r2SCAN with HSE06 band edges run on rutile GeO2 [P42/mnm, tetragonal], boron in an interstitial position (remark: a lower state may be missing; an unsure finite-size correction; the host's gap may be too narrow) finished: (3+/1+) thermodynamic transition level above the valence band edge = 3.26 eV, (3+/1+) thermodynamic transition level below the conduction band edge = 0.50 eV
DD-RSH-CAM run on ordered GeSe0.75S0.25 [P-1, triclinic], carbon replacing selenium, atomically ordered alloy, substitution at the 2i Wyckoff site, 3 neighbouring Ge atoms, average site–Ge distance 2.57 Å (remark: may be too deep; a less sure level) finished: (0/1−) thermodynamic transition level above the valence band edge = 0.17 eV, (0/1−) thermodynamic transition level below the conduction band edge = 1.25 eV
HISS run on baddeleyite (ZrO2), zirconium monovacancy, net spin moment: 0 μB for charge -2, 1 μB for charge -3, metastable defect configuration for charge -2 (remark: one charge is never the lowest (negative U); this method missed its lab check) finished: (2−/3−) thermodynamic transition level above the valence band edge = 2.38 eV, (2−/3−) thermodynamic transition level below the conduction band edge = 3.76 eV
HSE06 run on monoclinic HfO2 [P21/c], interstitial Rh, net spin 1 μB at charge +4 and 0 μB at charge +3 (remark: an unsure charge correction; the host itself traps this carrier about as well) finished: (4+/3+) thermodynamic transition level above the valence band edge = 0.20 eV, (4+/3+) thermodynamic transition level below the conduction band edge = 5.52 eV
G₀W₀@r2SCAN + r2SCAN relaxation energies run on YAG (Y3Al5O12) [Ia-3d], C on Al's site, on the 24d site with 4 O neighbours at a mean 1.77 Å (remark: the host's gap may be too narrow; not converged with the cell's size; not checked against measurements) finished: (1+/1−) thermodynamic transition level above the valence band edge = 5.65 eV
HSE06 run on MgO, fluorine-vacancy pair (F_O–V_Mg), charge-state-specific ground-state geometry (remark: not checked against measurements) finished: (1+/0) thermodynamic transition level above the valence band edge = 0.30 eV, dε(+1/0)/dP, referenced to the VBM = -4 meV/GPa, rate of change with pressure of EC − ET for the (+1/0) level = 69 meV/GPa
HSE06 run on cubic CaF2, fluorine interstitial, charge-state-specific ground-state geometry (remark: not checked against measurements) finished: (0/1−) thermodynamic transition level above the valence band edge = 1.97 eV, dε(0/-1)/dP, referenced to the VBM = 11 meV/GPa, rate of change with pressure of EC − ET for the (0/-1) level = 65 meV/GPa
dielectric-dependent range-separated hybrid r2SCAN run on free-standing 2H-MoS2 monolayer with an adsorbed Zr atom (remark: the same atoms are lower as another defect; such values missed their lab check) finished: (1+/0) thermodynamic transition level above the valence band edge = 1.67 eV, (1+/0) thermodynamic transition level below the conduction band edge = 1.08 eV, ε(+1/0) vs. vacuum = -4.99 eV, (0/1−) thermodynamic transition level above the valence band edge = 2.61 eV, (0/1−) thermodynamic transition level below the conduction band edge = 0.14 eV, ε(0/-1) vs. vacuum = -4.05 eV
HSE06 run on interstitial Se inside the layer in free-standing monolayer WSe2 (2H) under 2% biaxial tension (remark: such values missed their lab check) finished: (2+/1+) thermodynamic transition level above the valence band edge = -0.15 eV, (2+/1+) thermodynamic transition level below the conduction band edge = 1.94 eV, ε(+2/+1) vs. vacuum = -5.71 eV
HSE06 run on a vacancy of Hf beside a vacancy of S in free-standing monolayer 1T-HfS2 (remark: one charge is never the lowest in HSE06 (negative U); such values missed their lab check) finished: (2+/1+) thermodynamic transition level above the valence band edge = 0.97 eV, (2+/1+) thermodynamic transition level below the conduction band edge = 1.21 eV, ε(+2/+1) vs. vacuum = -6.09 eV, (1+/0) thermodynamic transition level above the valence band edge = 0.17 eV, (1+/0) thermodynamic transition level below the conduction band edge = 2.01 eV, ε(+1/0) vs. vacuum = -6.89 eV
HSE06 + a hydrogenic model with r2SCAN's band mass run on ZnInGaO4 [R3m, rhombohedral], tantalum replacing indium (remark: spin-orbit coupling matters here, and is left out; less sure for a partly filled d or f shell; the host's gap may be too narrow) finished: (2+/1+) thermodynamic transition level above the valence band edge = 2.93 eV, (2+/1+) thermodynamic transition level below the conduction band edge = 0.11 eV, (1+/0) thermodynamic transition level above the valence band edge = 3.01 eV, (1+/0) thermodynamic transition level below the conduction band edge = 0.03 eV
r2SCAN with HSE06 band edges run on diamond (C), aluminum in an interstitial position (remark: a lower state may be missing; an unsure finite-size correction; the host's gap may be too narrow) finished: (3+/2+) thermodynamic transition level above the valence band edge = 0.67 eV, (3+/2+) thermodynamic transition level below the conduction band edge = 4.63 eV, (2+/1+) thermodynamic transition level above the valence band edge = 1.62 eV, (2+/1+) thermodynamic transition level below the conduction band edge = 3.67 eV
dielectric-dependent range-separated hybrid r2SCAN run on substitutional Cl on the Se site in freestanding InSe monolayer (remark: depends on the cell's size; such values missed their lab check) finished: (0/1−) thermodynamic transition level above the valence band edge = 2.33 eV, (0/1−) thermodynamic transition level below the conduction band edge = 0.84 eV, ε(0/-1) vs. vacuum = -4.61 eV
HSE06 run on S interstitial embedded within the layer of free-standing monolayer GaS (remark: one charge is never the lowest in HSE06 (negative U); such values missed their lab check) finished: (2+/1+) thermodynamic transition level above the valence band edge = 0.00 eV, (2+/1+) thermodynamic transition level below the conduction band edge = 3.24 eV, ε(+2/+1) vs. vacuum = -6.77 eV, (1+/0) thermodynamic transition level above the valence band edge = -0.04 eV, (1+/0) thermodynamic transition level below the conduction band edge = 3.27 eV, ε(+1/0) vs. vacuum = -6.81 eV
rev-vdW-DF2 run on Mo monovacancy in a freestanding 2H-phase MoTe2 monolayer (remark: such values missed their lab check) finished: (1+/0) thermodynamic transition level above the valence band edge = 0.17 eV, (1+/0) thermodynamic transition level below the conduction band edge = 0.94 eV, ε(+1/0) vs. vacuum = -4.91 eV, (0/1−) thermodynamic transition level above the valence band edge = 0.57 eV, (0/1−) thermodynamic transition level below the conduction band edge = 0.54 eV, ε(0/-1) vs. vacuum = -4.51 eV
rev-vdW-DF2 run on Ni on W's site in free-standing monolayer 2H-WS2 (remark: such values missed their lab check) finished: (1+/0) thermodynamic transition level above the valence band edge = 0.15 eV, (1+/0) thermodynamic transition level below the conduction band edge = 1.72 eV, ε(+1/0) vs. vacuum = -5.78 eV, (0/1−) thermodynamic transition level above the valence band edge = 1.27 eV, (0/1−) thermodynamic transition level below the conduction band edge = 0.59 eV, ε(0/-1) vs. vacuum = -4.66 eV